Simulation summary

Q: What does r2SCAN+rVV10 on rescaled PBEsol geometries give for the step along [1-11] on the (110) surface of WSi2 (C11b structure, unreconstructed, one layer high, from the vicinal (4 3 -1) surface with terraces 13.7 Å wide, second lowest-energy edge termination in PBEsol at midway chemical potentials, whose least coordinated atom is Si with 5 neighbours, with 1 more Si atom per period than the crystal and its terraces would have) (remark: this method missed its lab check)?
A: The step formation energy per period (chemical potentials midway between the pure elements' limits) is 582 meV, the step formation energy per length (chemical potentials midway between the pure elements' limits) is 129.0 meV/Å, the step formation energy per period (W-rich, at pure W's chemical potential) is 829 meV and the step formation energy per period (Si-rich, at pure Si's chemical potential) is 335 meV.